Simulation summary

SrAuBi(112̄0) surface (P6̄m2), 11.9 Å slab / r²SCAN / density of states within about 0.2 eV of the Fermi level: 0.276 states/eV per atom
Ta6Mo (I4/mmm) / WC / density of states within about 0.2 eV of the Fermi level: 1.238 states/eV per atom
SrCaZn2Sn2 (P3m1) / HSE06 / density of states within about 0.2 eV of the Fermi level: 0.083 states/eV per atom
HfIrGe(100) surface (Pnma), 12.9 Å slab / PBEsol / density of states within about 0.2 eV of the Fermi level: 0.443 states/eV per atom